First-principles data

[GGA-PBEsol] Ti5Ga (space group Cmmm): electronic DOS in a window of about ±0.2 eV centered on the Fermi energy = 1.257 states/eV per atom, polycrystalline shear modulus in the Voigt-Reuss-Hill approximation = 47.45 GPa, aggregate Young's modulus Y (VRH) = 126.0 GPa, VRH Poisson's ratio = 0.328, longitudinal wave speed cL in a polycrystal = 5.894 km s⁻¹, isotropic aggregate VS = 2.983 km s⁻¹